Calculated properties

Task: estimate the MACE-MPA-0 (machine-learned potential) result for monoclinic ordered Ta₀.₅Nb₀.₅W (P2/m) (-1.5% uniaxial deformation along [010]).
Answer: volume 16.9 Å³/atom

Task: estimate the DFT (PBE) result for TaSnTe4 (P2/m).
Answer: density of states within about 0.2 eV of the Fermi level 0.388 states/eV per atom

Task: estimate the SevenNet-0 (machine-learned potential) result for tetragonal Ga₂AsBi (P4̄m2) (ε_biax = -0.75% in the (110) plane).
Answer: volume 28.2 Å³/atom

Task: estimate the DFT (PBEsol) result for LaIr3 (R-3m) (+1.6% biaxial strain in the (0001) plane, other dimensions held) (remark: doubtful: the average over energy may be far from the value at the Fermi level itself, and can even change the other way).
Answer: density of states within about 0.4 eV of the Fermi level 0.883 states/eV per atom